[HSE06 ΔSCF on r²SCAN geometries] non-crystalline In–Ga–Zn oxide with [In]:[Ga]:[Zn] = 10:1:1, nearest metal to an H on metal at an O vacancy holding one H (charge +1) (remark: not checked against measurements; a learned potential made the glass; some sites aren't minima in HSE06): intersite spread in the chemical shift of the Ga 2p photoelectron binding energy (1σ, restricted to the 6 sites where that atom is Ga) = 0.29 eV
[HSE06 ΔSCF on r²SCAN geometries] non-crystalline In–Ga–Zn oxide with [In]:[Ga]:[Zn] = 1:3:6, metal atom (of those within 4 Å) whose 1s level changes most at interstitial H (charge +1) (remark: not checked against measurements; a learned potential made the glass; some sites include a lasting rearrangement of the glass): intersite spread in the chemical shift of the Ga 2p photoelectron binding energy (1σ, restricted to the 6 sites where that atom is Ga) = 0.21 eV